{"formula": "BeCd5S4Se2", "sg": "Pmm2, orthorhombic", "xc": "DFT (r2SCAN)", "conduction-band effective mass [m_0]": 0.16}
{"formula": "BaW2Se6", "sg": "C2/m", "xc": "DFT (r2SCAN)", "conduction-band effective mass [m_0]": 0.48}
{"formula": "In2ScYN4", "sg": "R3m, rhombohedral", "xc": "DFT-PBEsol", "conduction-band effective mass [m_0]": 0.38}
{"formula": "NaBC", "sg": "P-6m2, hexagonal", "xc": "DFT-PBEsol", "conduction-band effective mass [m_0]": 0.32}